Q: What does DFT-HSE06 give for triclinic TaZr5Hf2ON7 (space group No. 1) (distant pair)?
A: The density of states within about 0.4 eV of the Fermi energy is 0.251 states/eV per atom.

Task: estimate the DFT-HSE06 result for a neutral aluminum-on-gallium antisite defect (Al_Ga) in hexagonal SnAl3Ga2Sr5 (space group No. 187) (supercell size: 33 atoms).
Answer: density of states within about 0.4 eV of the Fermi energy 0.292 states/eV per atom

Q: What does DFT-r2SCAN give for a neutral oxygen vacancy (V_O) in orthorhombic Zr2HfO (space group No. 52) (supercell size: 32 atoms)?
A: The density of states within about 0.4 eV of the Fermi energy is 0.550 states/eV per atom.

Task: estimate the DFT (LDA) result for a neutral barium-on-magnesium antisite defect (Ba_Mg) in tetragonal ZnMg2Ba3 (space group No. 123) (supercell size: 24 atoms).
Answer: density of states within about 0.4 eV of the Fermi energy 0.885 states/eV per atom

Task: estimate the DFT-HSE06 result for monoclinic Sn5Co2Lu3La (space group No. 8).
Answer: density of states within about 0.4 eV of the Fermi energy 0.392 states/eV per atom and E_mix (ref. Lu4Co2Sn5 and La4Co2Sn5, both C2/m) -5.092 meV atom⁻¹

Task: estimate the HISS result for molybdenum replacing tungsten (Mo_W) (site 2 of 2) in orthorhombic Rh2IrW (space group No. 38) (1 of 8 replaced).
Answer: density of states within about 0.4 eV of the Fermi energy 0.464 states/eV per atom

Q: What does DFT-PBEsol give for a neutral aluminum-on-molybdenum antisite defect (Al_Mo) in tetragonal Al4Ir5Mo (space group No. 123) (supercell size: 40 atoms)?
A: The density of states within about 0.4 eV of the Fermi energy is 0.304 states/eV per atom.

Q: What does DFT (LDA) give for gallium at a substitutional site (Ga_Ru) in hcp Ru (1 of 36 replaced)?
A: The density of states within about 0.4 eV of the Fermi energy is 0.838 states/eV per atom.

Task: estimate the r2SCAN+D3(BJ) result for nitrogen replacing oxygen (N_O) (site 5 of 7) in monoclinic Ti3LaO7 (space group No. 11) (1 of 28 replaced) (remark: doubtful: a missing or small moment may come from starting with too little spin, or none).
Answer: density of states within about 0.4 eV of the Fermi energy 0.204 states/eV per atom

Task: estimate the DFT (LDA) result for monoclinic Mo6VNb5Si4 (space group No. 5).
Answer: density of states within about 0.4 eV of the Fermi energy 0.478 states/eV per atom

Task: estimate the DFT-r2SCAN result for Pt substituting for Ru in RuIr2Co (space group I-4m2) (20% Pt).
Answer: density of states within about 0.4 eV of the Fermi energy 1.185 states/eV per atom

Q: What does DFT-r2SCAN give for a neutral nitrogen interstitial (N_i) in tetragonal Pt2CaO4 (space group No. 131) (supercell size: 28 atoms)?
A: The density of states within about 0.4 eV of the Fermi energy is 0.388 states/eV per atom.

Task: estimate the DFT-PBEsol result for nickel replacing ruthenium (Ni_Ru) (site 2 of 2) in trigonal Co5Rh3Ru2 (space group No. 156) (x_Ni = 16.7%).
Answer: density of states within about 0.4 eV of the Fermi energy 1.208 states/eV per atom, spin polarization near the Fermi level -9.10 %, net spin magnetic moment per cell 26.38 μ_B and maximum local spin moment 1.774 μ_B

Q: What does DFT-HSE06 give for La substituting for Ba in BaAg2Sb2 (space group Cmme) (1 in 6)?
A: The density of states within about 0.4 eV of the Fermi energy is 0.209 states/eV per atom.

Q: What does r2SCAN+rVV10 give for tetragonal In5Ni (space group No. 140)?
A: The density of states within about 0.4 eV of the Fermi energy is 0.305 states/eV per atom.

Q: What does DFT (LDA) give for Nb substituting for W in Zr2WMo3 (space group R-3m) (1 in 4)?
A: The density of states within about 0.4 eV of the Fermi energy is 0.659 states/eV per atom.